First-principles data

[r2SCAN+rVV10] monolayer ZrNBr stacked on monolayer MoSe2: binding energy E_b = 15.0 meV/Å², d_int = 3.55 Å, interface dipole = -0.0717 eV
[r2SCAN+rVV10] ML MoSi2N4 supported on ZrSiSe: unrelaxed separation energy per unit area = 0.305 J/m², interlayer spacing at the contact = 3.34 Å, contact work function = 4.90 eV, vacuum level change (sheet-covered minus bare surface) = -0.0790 eV
[r2SCAN+rVV10 with HSE06 band edges] Fd-3m ZnAl2O4(100) on F-43m NbFeSb(100), fit 2: VBO (ZnAl2O4 relative to NbFeSb) = -3.77 eV, CBO (ZnAl2O4 relative to NbFeSb) = 1.01 eV
[r2SCAN] Hf3SnO8 [P1], (-111) surface: γ_surf = 1.35 J/m²
[r2SCAN+rVV10 with HSE06 band edges] body-centered cubic Na(110)/cubic pyrochlore Ca2Nb2O7(110) (remark: this method failed a lab check: a barrier's change between two metals on one substrate): Schottky barrier to the conduction band = 0.122 eV, Schottky barrier to the valence band = 2.81 eV
[r2SCAN+rVV10] hexagonal V2AlC(0001)/orthorhombic AlInN2(100) [wurtzite (11-20)] junction (remark: this method failed a lab check: work of separation): work of separation = 3.30 J/m²
[r2SCAN+rVV10 with HSE06 band edges] hexagonal PdTe(10-10)/cubic RuSi(110) (remark: this method failed a lab check: a barrier's change between two metals on one substrate): Schottky barrier to the conduction band = 0.424 eV, Schottky barrier to the valence band = 0.272 eV
[r2SCAN+rVV10] 3C-Ag(100)/trigonal Pr2O2S(0001) junction (remark: this method failed a lab check: work of separation): work of separation = 0.790 J/m²
[r2SCAN+rVV10] Ir(111) on BaF2(110) (fluorite structure): metal–substrate distance = 2.18 Å
[r2SCAN] Al3Ta on Al2O3 (remark: a learned potential made the glass): work function Φ of the detached electrode = 4.21 eV, unrelaxed interfacial separation energy per unit area = 1.60 J/m²
[r2SCAN+rVV10 with HSE06 band edges] MgBr2 on MoSi2N4: CBO (MgBr2 relative to MoSi2N4) = 1.41 eV
[r2SCAN+rVV10] orthorhombic Si2N2O(110)/orthorhombic Ca2Ga2O5(010) junction: work of separation = 2.41 J/m², minimum interfacial distance = 1.63 Å, interface dipole = 1.13 eV
[r2SCAN+rVV10 with HSE06 band edges] cubic KMnF3(110)/cubic GaSb(110), lattice match 2: VBO (KMnF3 relative to GaSb) = -3.09 eV, CBO (KMnF3 relative to GaSb) = 1.37 eV
[r2SCAN+rVV10] cubic LaPd3(110)/fcc Cu(110) junction, lattice match 2: work of separation = 3.22 J/m², minimum interfacial distance = 2.47 Å, Φ(LaPd3) − Φ(Cu) = -0.309 eV
[r2SCAN] Ca2Au2Pb [P4/mbm]: net magnetization = 0.00 μ_B/atom
[r2SCAN+rVV10] tetragonal MgF2(110)/tetragonal InGaSb2(100) [zincblende (110)] junction: work of separation = 0.616 J/m², minimum interfacial distance = 2.37 Å, interface dipole = 0.376 eV
[r2SCAN+rVV10] orthorhombic YSi(111)/hexagonal Ti(10-11) junction: work of separation = 3.21 J/m², minimum interfacial distance = 2.67 Å, Φ(YSi) − Φ(Ti) = -0.402 eV
[r2SCAN+rVV10] tetragonal CuAlSe2(101)/orthorhombic Sr3As4(110) junction: work of separation = 0.786 J/m², minimum interfacial distance = 2.33 Å, interface dipole = 1.01 eV
[r2SCAN] chalcopyrite MgSiAs2 [I-42d]: enthalpy of formation = -0.42 eV per atom
[r2SCAN+rVV10 with HSE06 band edges] tetragonal InGaSb2(100) [zincblende (110)]/orthorhombic ScAlN2(100) [wurtzite (11-20)]: VBO (InGaSb2 relative to ScAlN2) = 1.87 eV, CBO (InGaSb2 relative to ScAlN2) = -2.22 eV
[r2SCAN+rVV10] trigonal HfTe2(0001)/rhombohedral LaAlO3(0001) junction: minimum interfacial distance = 3.04 Å, interface dipole = 0.122 eV
[r2SCAN+rVV10] I4/mmm NbPd3(001) on P-6m2 LiPd(10-10): work of separation = 4.09 J/m², minimum interfacial distance = 2.66 Å, Φ(NbPd3) − Φ(LiPd) = 0.202 eV
[r2SCAN+rVV10] hexagonal NbN(10-11)/orthorhombic GdScO3(001) junction: minimum interfacial distance = 2.11 Å, interface dipole = 1.19 eV
[r2SCAN+rVV10] double-layer BiSe2: normal stiffness per unit area = 50.7 GPa/nm, shear stiffness = 13.0 GPa/nm, z_min(upper-layer nuclei) − z_max(lower-layer nuclei) = 1.80 Å
[r2SCAN+rVV10] TiSi2(010) (Fddd)/t-HfO2(001) junction: minimum interfacial distance = 1.80 Å, interface dipole = 0.159 eV
[r2SCAN+rVV10 with HSE06 band edges] orthorhombic Ti6Ge5(010)/monoclinic As2Te3(100) (remark: this method failed a lab check: a barrier's change between two metals on one substrate): Schottky barrier to the conduction band = 0.644 eV, Schottky barrier to the valence band = 0.0212 eV
[r2SCAN+rVV10] tetragonal ZrSiSe(001)/cubic SrTiO3(100) junction: minimum interfacial distance = 3.22 Å
[r2SCAN+rVV10] tetragonal Mo5Ge3(110)/cubic HfO2(110) junction (remark: this method failed a lab check: work of separation): work of separation = 1.83 J/m²
[r2SCAN+rVV10] face-centered cubic Au(110)/tetragonal CdSnP2(110) junction (remark: this method failed a lab check: work of separation): work of separation = 1.66 J/m²
[r2SCAN+rVV10 with HSE06 band edges] P63mc GaN(10-10) on C2/m As2Te3(100): VBO (GaN relative to As2Te3) = -0.878 eV, CBO (GaN relative to As2Te3) = 1.66 eV
[a dielectric-dependent hybrid + spin-orbit coupling] K0.5Na0.5Ta0.5Nb0.5O3/YxBi1−xScO3 (x = 0.5) heterojunction (substrate: SrTiO3(001)): VBO (K0.5Na0.5Ta0.5Nb0.5O3 relative to Y0.5Bi0.5ScO3) = -1.09 eV, calculated band gap of K0.5Na0.5Ta0.5Nb0.5O3 = 3.52 eV, calculated band gap of Y0.5Bi0.5ScO3 = 4.16 eV
[r2SCAN+rVV10] cubic AlP(100)/rhombohedral RbLaO2(10-14) junction, lattice match 2: work of separation = 1.58 J/m², minimum interfacial distance = 1.78 Å, interface dipole = 3.69 eV